DFT results

Within PBE+D3(BJ), a sheet of InGaSe2 (remark: doubtful) is found to have a conduction band minimum below the vacuum level of 4.44 eV. Within SCAN, a two-dimensional (2D) nanosheet of WS₂ (tungsten(IV) sulfide) (2L, parallel orientation, S eclipsing S) is found to have a conduction band minimum below the vacuum level of 3.95 eV.